DFT results

| Crystal | Case | Functional | Remark | Result |
|---|---|---|---|---|
| an adatom of Mo on free-standing monolayer 1T-PtS2 | - | HSE06 | the same atoms are lower as another defect; such sites, shapes and spins missed their lab check | nearest-neighbor Mo–S distance in charge state +2 2.43 Å; Δz of Mo above the outermost atomic plane (q = +2) 1.57 Å; q_Bader(Mo), charge state +2 1.19 e; total spin magnetisation (q = +1) 5 Bohr magnetons; nearest-neighbor Mo–S distance in charge state +1 2.59 Å; Δz of Mo above the outermost atomic plane (q = +1) 1.64 Å |
| 2H-S2W | Mo atom occupying a W lattice site | DD-RSH-CAM | - | shortest Mo–S bond length, q = 0 2.39 Å; off-centre displacement of the Mo atom at charge 0 0.00 Å |